DFT results

Task: estimate the full matrix elements in PBEsol, on HSE06's bands result for BaMgZnP₂ in P3m1, no. 156 (carriers: electrons).
Answer: full-matrix-element electron mobility 74 cm²/Vs